| Formula | Symmetry | Theory | Result | expt. |
|---|---|---|---|---|
| Cs2PbZnF6 | Fm-3m, no. 225 | PBE | volumetric mass density 5.67 g/cm3; formation energy with respect to competing phases 7 meV atom⁻¹; cohesive energy 3.75 eV per atom | - |
| BaBC3N3 | R-3c, no. 167 | r²SCAN | volumetric mass density 3.01 g/cm3; cohesive energy 6.01 eV per atom | - |
| Pt3Ge | I4/mcm, no. 140 | r²SCAN | volumetric mass density 17.88 g/cm3; formation energy with respect to competing phases 13 meV atom⁻¹; cohesive energy 5.54 eV per atom; total density of states (TDOS) at E_F 0.17 per eV per atom | - |
| RbAlSiO4 | P63, no. 173 | PBE | volumetric mass density 3.10 g/cm3; formation energy with respect to competing phases 7 meV atom⁻¹; cohesive energy 5.80 eV per atom | RbAlSiO4 (Pna21): density 3.14 g/cm³ |
| ZnNiFe4O8 | R3m, no. 160 | r²SCAN | volumetric mass density 5.39 g/cm3; formation energy with respect to competing phases 25 meV atom⁻¹; cohesive energy 5.00 eV per atom | Zn0.5Ni0.5Fe2O4 (alloy, spinel, Fd-3m): density 5.35 g/cm³ (ceramic, 298 K, X-ray density, X-ray diffraction) |
| LiMn2Zn2P3 | P3m1, no. 156 | r2SCAN+rVV10 | volumetric mass density 4.12 g/cm3; formation energy with respect to competing phases 62 meV atom⁻¹; cohesive energy 3.30 eV per atom | - |
| Li2FeO3 | Cc, no. 9 | PBE+U | volumetric mass density 3.74 g/cm3 | - |
| TiVAl2 | P4/mmm, no. 123 | r²SCAN | volumetric mass density 4.22 g/cm3; total density of states (TDOS) at E_F 0.63 per eV per atom | - |
| Gd2MgMnO6 | P21/c | PBE | volumetric mass density 7.14 g/cm3; formation energy with respect to competing phases -28 meV atom⁻¹; cohesive energy 5.99 eV per atom | - |
| Rb4Li2Y3H11 | I4mm | PBE | volumetric mass density 2.65 g/cm3; formation energy with respect to competing phases 54 meV atom⁻¹; cohesive energy 2.59 eV per atom; total density of states (TDOS) at E_F 0.20 per eV per atom | - |
| TaBeP | Pnma | r²SCAN | volumetric mass density 9.80 g/cm3; formation energy with respect to competing phases 236 meV atom⁻¹; cohesive energy 5.52 eV per atom; total density of states (TDOS) at E_F 0.13 per eV per atom | - |
| CaSc2I6 | P312, no. 149 | r2SCAN+rVV10 | volumetric mass density 4.49 g/cm3; cohesive energy 3.58 eV per atom | - |